DFT results

Calculations on a full inhibitor layer of phenylphosphonic acid (bound by PhPO3H2 + OH* → PC6H6O3* + H2O) on methylated amorphous SiO2 (a model of SiOCH), with 2.8 Si-CH3 and 1.4 OH per nm² (1.45 nm² cell, 0.7 molecules per nm²) with r2SCAN+rVV10 (remark: another form might fill its gaps; one patch of a glass that a learned potential made; the slab may have a lower form; this layer may not form) yield a highest occupied level of the slab (relative to vacuum) of -6.72 eV and a lowest unoccupied level of the slab (relative to vacuum) of -1.76 eV.
With HSE06//r2SCAN+rVV10, we obtain for Si(100)-p(2×2) + 5.1 HCl/nm², adsorbed on the bare buckled-dimer surface (surface unit cell of 1.18 nm²) (remark: a rebuilt layer, which a real surface needn't reach; r2SCAN+rVV10 missed its lab check on level shifts) a highest occupied level of the slab (relative to vacuum) of -6.35 eV and a lowest unoccupied level of the slab (relative to vacuum) of -4.51 eV.
With r2SCAN+rVV10, we obtain for the etch step (*N)3Si(NH2) + HF(g) + HF(g) → (*N)2SiF(NH2) + *NH + HF(g) (HF breaking the Si-N back bond, with a second HF as the proton's relay) on β-Si3N4(10-10) with NH2 and NH coverages of 4.5 and 4.5 nm⁻² (1.32 nm² supercell) a highest occupied level of the slab (before the step, relative to vacuum) of -4.84 eV, a lowest unoccupied level of the slab (before the step, relative to vacuum) of -0.72 eV, a highest occupied level of the slab (after the step, with any gaseous product gone, relative to vacuum) of -4.85 eV and a lowest unoccupied level of the slab (after the step, with any gaseous product gone, relative to vacuum) of -0.70 eV.
Calculations on the etch step (*Si)Si(OH)3 + H2O(g) → *SiH + Si(OH)4(g) (H2O breaking the last Si-Si back bond; once the site has reacted with 2 H2O) on dimerized Si0.5Ge0.5(100)-(2×1) with all dimer atoms singly capped by hydrogen (Si–O = 1.63/1.64/1.65 Å and Si–Si = 2.36 Å at the reacting Si before scission of its 2.36 Å bond, 1.22 nm² supercell) with r2SCAN+rVV10 (remark: its k-points omit Γ, so the gap may be too wide; one random arrangement of the alloy) yield a highest occupied level of the slab (before the step, relative to vacuum) of -5.15 eV and a lowest unoccupied level of the slab (before the step, relative to vacuum) of -3.36 eV.
Calculations on a full inhibitor layer of iodoethane (bound by EtI → C2H5* + I*) on amorphous HfO2 surface with an OH density of 6.7 nm⁻² (1.19 nm² slab cell, inhibitor loading 1.7 molecules/nm²) with r2SCAN+rVV10 (remark: one patch of a glass that a learned potential made) yield a highest occupied level of the slab (relative to vacuum) of -6.00 eV and a lowest unoccupied level of the slab (relative to vacuum) of -2.25 eV.
With r2SCAN+rVV10, we obtain for the etch step *Al + *NH + HCl(g) + H2O(g) → *Al-Cl + *NH-H + H2O(g) (HCl splitting its H-Cl bond over Al and NH, with H2O as the proton's relay) on AlN(10-10) with each surface Al terminated by one F and each surface N by one H (0.93 nm² supercell) a highest occupied level of the slab (after the step, with any gaseous product gone, relative to vacuum) of -8.75 eV, a lowest unoccupied level of the slab (after the step, with any gaseous product gone, relative to vacuum) of -3.49 eV and a change in the cell's outward dipole (after the step, with any gaseous product gone, from the surface before the step) of -0.10 e Å.